DFT results

- Fe4MnRaO8 in P31c: r2SCAN+U ρ 5.87 g/cc, signed distance to the hull of all other phases (positive above) 51 meV per atom
- Fr2RbScF6 in Fm-3m: r2SCAN ρ 5.45 g/cc, signed distance to the hull of all other phases (positive above) -33 meV per atom
- Al3CO2 in Imm2: r2SCAN+rVV10 ρ 2.82 g/cc, signed distance to the hull of all other phases (positive above) 278 meV per atom, cohesive energy E_c 5.79 eV per atom
- Zn2SiTe4 in I-4: r2SCAN+rVV10 ρ 5.46 g/cc, signed distance to the hull of all other phases (positive above) 14 meV per atom, cohesive energy E_c 2.93 eV per atom
- PdInF5 in C2: r2SCAN ρ 5.28 g/cc, signed distance to the hull of all other phases (positive above) 15 meV per atom, cohesive energy E_c 3.75 eV per atom
- SnBi2 in R-3m: r2SCAN+rVV10 ρ 8.26 g/cc, cohesive energy E_c 2.81 eV per atom, electronic density of states at the Fermi level N(E_F) 0.12 per eV per atom
- ZrAs2Se5 in P-1: r2SCAN+rVV10 ρ 4.77 g/cc, signed distance to the hull of all other phases (positive above) 32 meV per atom, cohesive energy E_c 3.85 eV per atom
- IrAsS3 in P2/m: r2SCAN+rVV10 ρ 6.00 g/cc, signed distance to the hull of all other phases (positive above) 75 meV per atom, cohesive energy E_c 4.33 eV per atom
- GeNb2O7 in C2/c: r2SCAN+rVV10 ρ 5.62 g/cc, signed distance to the hull of all other phases (positive above) 45 meV per atom, cohesive energy E_c 6.33 eV per atom
- RuLu2O6 in P2/c: r2SCAN ρ 8.58 g/cc, signed distance to the hull of all other phases (positive above) 21 meV per atom, cohesive energy E_c 6.13 eV per atom
- vanadium dioxide(B): r2SCAN+U ρ 4.03 g/cc, signed distance to the hull of all other phases (positive above) 8 meV per atom, electronic density of states at the Fermi level N(E_F) 0.25 per eV per atom [experimental value: density = 4.05 g/cm³ (VO2(B))]
- Cr2PdSe4 in C2/m: r2SCAN+rVV10 ρ 6.47 g/cc, cohesive energy E_c 3.91 eV per atom, electronic density of states at the Fermi level N(E_F) 0.341 per eV per atom
- Mo3IrTe5 in P-1: r2SCAN+rVV10 ρ 7.56 g/cc, signed distance to the hull of all other phases (positive above) 44 meV per atom, cohesive energy E_c 4.51 eV per atom, electronic density of states at the Fermi level N(E_F) 0.32 per eV per atom
- Fe5Pd in P4/mmm: r2SCAN ρ 8.62 g/cc, signed distance to the hull of all other phases (positive above) 4 meV per atom, cohesive energy E_c 4.61 eV per atom, electronic density of states at the Fermi level N(E_F) 0.69 per eV per atom
- Pt3BiO4 in Pm-3n: r2SCAN ρ 13.64 g/cc, cohesive energy E_c 4.29 eV per atom, electronic density of states at the Fermi level N(E_F) 0.431 per eV per atom
- BiLa2S5 in I4/mmm: r2SCAN+rVV10 ρ 5.56 g/cc, signed distance to the hull of all other phases (positive above) 244 meV per atom, cohesive energy E_c 4.81 eV per atom, electronic density of states at the Fermi level N(E_F) 0.08 per eV per atom